ordered Sr0.5Ca0.5Pt4B [No. 191] was studied in r2SCAN meta-GGA, where its N_4d(E_F) of Sr in states/(eV·Sr atom) equals 0.14, its N_3d(E_F) of Ca in states/(eV·Ca atom) equals 0.077, its N_5d(E_F) of Pt in states/(eV·Pt atom) equals 0.49 and its N_2p(E_F) of B in states/(eV·B atom) equals 0.18. Within r2SCAN meta-GGA, nickel zinc gallium boride (Ni5Zn2GaB2) [No. 127] is found to have a formation enthalpy of -0.26 eV per atom. GaIrCl6 [C2] was studied in r2SCAN+rVV10, where its formation enthalpy equals -1.09 eV per atom. niobium gold indium carbide (Nb4AuInC2) [No. 187] was studied in r2SCAN meta-GGA, where its minimum Nb–C interatomic distance equals 2.18 Å, its minimum Nb–Au interatomic distance equals 2.89 Å and its minimum Nb–In interatomic distance equals 3.04 Å. Within r2SCAN meta-GGA, Cs2CrTe3O12 [R-3m] is found to have an electron band mass of 1.90 m0. Within r2SCAN meta-GGA, tantalum molybdenum arsenide (TaMoAs4) [No. 8] is found to have an average volume per atom of 17.6 Å³/atom. SrPb3 intermetallic [No. 221] was studied in r2SCAN meta-GGA, where its interband part of Im ε(ω) at a photon energy of 3 eV equals 4.6 and its interband part of Im ε(ω) at a photon energy of 5 eV equals 4.8. Within r2SCAN meta-GGA, La3In2Ga4 intermetallic [No. 12] is found to have a DOS(E_F) of 0.43 per eV per atom.